DFT results

Compound  Symmetry  Method  Calculated bandgap energy [eV]
NaAgCu2F8  No. 82  HSE06 hybrid DFT  1.16
Ti3AsN  Cmcm  r2SCAN meta-GGA  0.00